DFT results

amorphous Ga-Zn mixed oxide with a molar Ga-to-Zn ratio of 5:1, Ga atom (with a share of the trapped electrons; neighbours O at 1.91, 1.93 and 1.93 Å; nearest metal Zn at 2.54 Å; 1.61 Å from the defect) at an O vacancy (charge 0; the missing O was bonded to 2 Ga and 2 Zn; nearest metals Zn at 1.6 Å, Ga at 1.6 Å, Zn at 2.2 Å, Ga at 2.3 Å and Ga at 3.2 Å) | r²SCAN ΔSCF (remark: not checked against measurements; a learned potential made the glass) | E_B(Ga 2p) − ⟨E_B(Ga 2p, defect-free film)⟩ -0.66 eV
monoclinic Ga₂O₃, oxygen-site sulfur, charge +2, on the O site with 3 Ga at 1.84 to 1.94 Å, atom: Ga with 3 O at 1.80 to 1.84 Å and 1 S at 2.25 Å, 2.2 Å from the defect | PBEsol ΔSCF on r²SCAN geometries (remark: such values missed their lab check, which had only other elements) | gallium 2p core-electron binding energy minus its value at the same site in the defect-free lattice 0.86 eV | Ga 2p binding energy minus its site-averaged value in the defect-free lattice 0.93 eV
amorphous indium gallium zinc oxide with an atomic ratio of In:Ga:Zn = 4:1:1, Ga atom (neighbours O at 1.83, 1.84 and 1.91 Å; H at 1.57 Å; nearest metal Ga at 2.98 Å; 1.57 Å from the defect) at an O vacancy holding one H (charge -1; as H on metal; the missing O was bonded to 2 In and 1 Ga; nearest metals In at 1.7 Å, In at 1.8 Å, In at 2.1 Å, In at 3.0 Å and In at 3.6 Å) | HSE06 ΔSCF on r²SCAN geometries (remark: not checked against measurements; a learned potential made the glass; it may ionize in a larger cell; metals trap two of the electrons, and in HSE06 such forms are almost never as stable as charge +1; without the cell's charged background, about 0.2 eV higher per unit of positive charge) | E_B(Ga 2p) − ⟨E_B(Ga 2p, defect-free film)⟩ -0.27 eV
amorphous InGaZnO₄ capped with amorphous SiO₂ (model no. 2), Ga atom (bonded to 4 O at 1.82 to 1.87 Å; 2.3 Å from the defect's centre; 3.5 Å into the amorphous InGaZnO4 from the interface) at interstitial H (charge +1; 5.0 Å into the amorphous InGaZnO4 from the interface) in a stack | HSE06 ΔSCF (remark: atoms' shifts narrowly missed their lab check; one small model of the interface; includes a wider rearrangement of the stack) | core-level shift (CLS) of Ga 2p from its mean binding energy inside the pristine (defect-free) amorphous InGaZnO₄ 0.32 eV
all-amorphous Al₂O₃-on-InGaZnO₄ stack, Ga atom (bonded to 4 O at 1.88 to 2.15 Å and 1 N at 2.04 Å; bonded to the added N; 1.1 Å into the amorphous InGaZnO4 from the interface) at an O vacancy with added N (charge +1; 0.1 Å into the amorphous InGaZnO4 from the interface) in a stack | r²SCAN ΔSCF on HSE06 geometries (remark: atoms' shifts narrowly missed their lab check; one small model of the interface; includes a wider rearrangement of the stack) | core-level shift (CLS) of Ga 2p from its mean binding energy inside the pristine (defect-free) amorphous InGaZnO₄ 0.45 eV
pseudomorphic Al0.25Ga0.75N on GaN(0001), Ga atom (bonded to 4 N at 1.94 to 1.96 Å; 3.4 Å from the defect's centre; 1.6 Å into the Al0.25Ga0.75N from the interface at the Ga face (0001) of GaN) at interstitial H (charge +1; 2.7 Å into the Al0.25Ga0.75N from the interface at the Ga face (0001) of GaN) in a stack | r²SCAN ΔSCF on HSE06 geometries (remark: atoms' shifts narrowly missed their lab check; one small model of the interface; the alloy is an ordered stand-in; includes this model's interface dipole) | Ga 2p binding energy minus its average over interior sites of the GaN without the defect 0.42 eV
gallium nitride (GaN), nitrogen-site phosphorus next to a native nitrogen interstitial, charge +1, atom: Ga with 3 N at 1.87 to 2.26 Å, 1 P at 2.11 Å and 2 Ga at 2.59 to 2.62 Å, part of the defect | r²SCAN ΔSCF (remark: such values missed their lab check, which had only other elements) | ΔE_B(Ga 2p) relative to the perfect crystal 0.70 eV | initial-state contribution to the Ga 2p core-level shift relative to the perfect crystal 1.11 eV | final-state contribution to the Ga 2p core-level shift relative to the perfect crystal -0.41 eV
amorphous Ga-Zn mixed oxide with a molar Ga-to-Zn ratio of 1:1, Ga atom (with a share of the trapped electrons; neighbours O at 1.87, 1.94 and 2.11 Å; nearest metal Zn at 2.39 Å; 1.45 Å from the defect) at an O vacancy (charge 0; the missing O was bonded to 1 Ga and 2 Zn; nearest metals Ga at 1.4 Å, Zn at 1.6 Å, Zn at 2.2 Å, Ga at 3.1 Å and Ga at 3.5 Å) | r²SCAN ΔSCF (remark: not checked against measurements; a learned potential made the glass) | E_B(Ga 2p) − ⟨E_B(Ga 2p, defect-free film)⟩ -0.31 eV
amorphous indium gallium zinc oxide with an atomic ratio of In:Ga:Zn = 3:1:2, Ga atom (with a share of the trapped electrons; neighbours O at 1.85, 1.88 and 1.91 Å; nearest metal Zn at 2.72 Å; 1.71 Å from the defect) at an O vacancy (charge 0; the missing O was bonded to 1 In, 1 Ga and 2 Zn; nearest metals Ga at 1.7 Å, Zn at 1.8 Å, Zn at 1.9 Å, In at 2.6 Å and Ga at 3.3 Å) | r²SCAN ΔSCF (remark: not checked against measurements; a learned potential made the glass) | E_B(Ga 2p) − ⟨E_B(Ga 2p, defect-free film)⟩ -0.11 eV
monoclinic indium gallium zinc oxide (InGaZnO₄) (P2/m, no. 10), indium-site hafnium next to a native oxygen interstitial, Ga and Zn ordered in rows, charge +1, on the In site with 6 O at 2.17 to 2.23 Å and the O site with 1 Ga at 1.94 Å and 3 In at 2.21 to 2.23 Å, atom: Ga with 4 O at 1.84 to 1.87 Å, 5.3 Å from the defect | PBEsol ΔSCF on r²SCAN geometries (remark: such values missed their lab check, which had only other elements) | ΔE_B(Ga 2p) relative to the perfect crystal 0.52 eV
amorphous In-Ga oxide (In:Ga = 1:1), Ga atom (neighbours O at 1.79, 1.84 and 1.85 Å; H at 1.60 Å; nearest metal Ga at 2.98 Å; 1.6 Å from the defect) at an O vacancy holding one H (charge +1; as H on metal; the missing O was bonded to 2 In and 1 Ga; nearest metals Ga at 1.7 Å, In at 2.1 Å, In at 2.8 Å, Ga at 3.1 Å and Ga at 3.2 Å) | HSE06 ΔSCF on r²SCAN geometries (remark: not checked against measurements; a learned potential made the glass; without the cell's charged background, about 0.2 eV higher per unit of positive charge) | E_B(Ga 2p) − ⟨E_B(Ga 2p, defect-free film)⟩ 0.30 eV
GaN/SiO₂ heterostructure formed on the polar surfaces of GaN, Ga atom (bonded to 4 N at 1.94 to 1.97 Å; 4.9 Å from the defect's centre; 5.9 Å into the GaN from the interface at the Ga face (0001) of GaN) at interstitial H (charge -1; 5.2 Å into the GaN from the interface at the Ga face (0001) of GaN) in a stack | PBEsol ΔSCF on HSE06 geometries (remark: atoms' shifts narrowly missed their lab check; one small model of the interface) | Ga 2p core-level shift relative to the same atom in the defect-free structure -0.28 eV | Ga 2p initial-state shift referenced to the same atom without the defect -0.28 eV | ΔE_B^final(Ga 2p), screening term only, vs. the same atom without the defect 0.00 eV
amorphous indium gallium zinc oxide with an atomic ratio of In:Ga:Zn = 2:1:1, Ga atom (neighbours O at 1.84, 1.86, 1.90, 2.06 and 2.23 Å; nearest metal Ga at 2.86 Å), undefected host, quenched structure no. 1 | HSE06 ΔSCF on r²SCAN geometries (remark: not checked against measurements; a learned potential made the glass) | E_B(Ga 2p) − ⟨E_B(Ga 2p, defect-free film)⟩ 0.35 eV
amorphous In-Ga mixed oxide with a molar In-to-Ga ratio of 3:1, Ga atom (neighbours O at 1.81, 1.82, 1.83 and 1.93 Å; nearest metal Ga at 3.05 Å; 2.53 Å from the defect) at interstitial H (charge +1; as a hydroxyl; nearest metals Ga at 2.5 Å, In at 2.7 Å, Ga at 2.9 Å, Ga at 3.2 Å and In at 3.2 Å) | HSE06 ΔSCF on r²SCAN geometries (remark: not checked against measurements; a learned potential made the glass; without the cell's charged background, about 0.2 eV higher per unit of positive charge) | E_B(Ga 2p) − ⟨E_B(Ga 2p, defect-free film)⟩ 0.23 eV
amorphous In-Ga mixed oxide with a molar In-to-Ga ratio of 1:5, Ga atom (neighbours O at 1.86, 1.87 and 1.92 Å; H at 1.53 Å; nearest metal Ga at 2.94 Å; 1.53 Å from the defect) at interstitial H (charge -1; as H on metal; nearest metals Ga at 1.5 Å, Ga at 2.5 Å, In at 2.5 Å, Ga at 3.0 Å and Ga at 3.2 Å) | r²SCAN ΔSCF (remark: not checked against measurements; a learned potential made the glass; usually not the lowest form at this charge; includes a lasting rearrangement of the glass; without the cell's charged background, about 0.2 eV higher per unit of positive charge) | E_B(Ga 2p) − ⟨E_B(Ga 2p, defect-free film)⟩ -0.47 eV
Al2O3 on As-terminated In0.5Ga0.5As(001), Ga atom (bonded to 3 As at 2.57 to 2.81 Å; 2.7 Å from the defect's centre; 2.4 Å into the In0.5Ga0.5As from the interface) at O on As's site with added H (charge 0; 4.4 Å into the In0.5Ga0.5As from the interface) in a stack | r²SCAN ΔSCF on HSE06 geometries (remark: atoms' shifts narrowly missed their lab check; one small model of the interface; the alloy is an ordered stand-in) | Ga 2p core-level shift relative to the same atom in the defect-free structure -0.82 eV
Si3N4 on GaN(1-100), Ga atom (bonded to 1 H at 1.54 Å and 3 N at 1.97 to 2.00 Å; 0.7 Å into the GaN from the interface) in a stack | r²SCAN ΔSCF on HSE06 geometries (remark: atoms' shifts narrowly missed their lab check; one small model of the interface) | Ga 2p binding energy shift relative to the average inside the GaN layer -0.21 eV
amorphous indium gallium zinc oxide with an atomic ratio of In:Ga:Zn = 1:4:1, Ga atom (with a share of the trapped electrons; neighbours O at 1.91, 1.94, 1.96 and 2.17 Å; nearest metal Ga at 2.96 Å; 1.65 Å from the defect) at an O vacancy (charge 0; the missing O was bonded to 3 Ga; nearest metals Ga at 1.5 Å, Ga at 1.7 Å, Ga at 2.3 Å, Ga at 3.1 Å and Zn at 3.1 Å) | LAK ΔSCF on r²SCAN geometries (remark: not checked against measurements; a learned potential made the glass) | E_B(Ga 2p) − ⟨E_B(Ga 2p, defect-free film)⟩ -0.13 eV
amorphous indium gallium zinc oxide with an atomic ratio of In:Ga:Zn = 4:2:3, Ga atom (neighbours O at 1.81, 1.87 and 1.93 Å; H at 1.56 Å; nearest metal Zn at 2.87 Å; 1.56 Å from the defect) at an O vacancy holding one H (charge +1; as H on metal; the missing O was bonded to 1 In, 1 Ga and 1 Zn; nearest metals Ga at 1.9 Å, Zn at 2.3 Å, In at 2.6 Å, Zn at 3.0 Å and In at 3.5 Å) | HSE06 ΔSCF on r²SCAN geometries (remark: not checked against measurements; a learned potential made the glass; without the cell's charged background, about 0.2 eV higher per unit of positive charge) | E_B(Ga 2p) − ⟨E_B(Ga 2p, defect-free film)⟩ 0.18 eV
amorphous In-Ga-Zn oxide (In:Ga:Zn = 1:3:2), Ga atom (neighbours O at 1.83, 1.84 and 1.84 Å; H at 1.57 Å; nearest metal Ga at 3.07 Å; 1.57 Å from the defect) at an O vacancy holding two H (charge +2; as one H on metal and a hydroxyl; the missing O was bonded to 2 Ga and 1 Zn; nearest metals Ga at 1.7 Å, Zn at 1.9 Å, Ga at 2.5 Å, Ga at 3.1 Å and In at 3.5 Å) | LAK ΔSCF on r²SCAN geometries (remark: not checked against measurements; a learned potential made the glass; without the cell's charged background, about 0.2 eV higher per unit of positive charge) | E_B(Ga 2p) − ⟨E_B(Ga 2p, defect-free film)⟩ -0.20 eV
amorphous Al2O3 on amorphous InGaZn4O7, Ga atom (bonded to 3 O at 1.86 to 1.89 Å and 1 N at 1.88 Å; bonded to the added N; 0.4 Å into the amorphous Al2O3 from the interface) at an O vacancy with added NH (charge 0; at the interface) in a stack | r²SCAN ΔSCF on HSE06 geometries (remark: atoms' shifts narrowly missed their lab check; one small model of the interface; includes a wider rearrangement of the stack; atoms move off their sites) | Ga 2p core-level shift relative to the same atom in the defect-free structure -0.75 eV
Al₀.₂₅Ga₀.₇₅N(0001) with an overlayer of Al₂O₃, Ga atom (bonded to 3 N at 1.87 Å; 2.4 Å from the defect's centre; 5.9 Å into the Al0.25Ga0.75N from the interface at the Ga face (0001) of Al0.25Ga0.75N) at an N vacancy (charge +3; 6.1 Å into the Al0.25Ga0.75N from the interface at the N face (000-1) of Al0.25Ga0.75N) in a stack | HSE06 ΔSCF (remark: atoms' shifts narrowly missed their lab check; one small model of the interface; the glass has partly ordered) | Ga 2p binding energy minus its average over interior sites of the Al₀.₂₅Ga₀.₇₅N without the defect 2.07 eV
gallium arsenide (GaAs), native arsenic interstitial, charge -1, atom: Ga with 4 As at 2.34 to 2.49 Å, 2.3 Å from the defect | HSE06 ΔSCF on r²SCAN geometries (remark: such values missed their lab check, which had only other elements; one k-point can split like atoms by about 0.3 eV) | ΔE_B(Ga 2p) relative to the perfect crystal -0.59 eV
coherent epitaxial GaP film on Si(001), Ga atom (bonded to 4 P at 2.36 Å; 2.7 Å into the GaP from the interface) in a stack | HSE06 ΔSCF (remark: atoms' shifts narrowly missed their lab check; one small model of the interface) | Ga 2p binding energy shift relative to the average inside the GaP layer -0.03 eV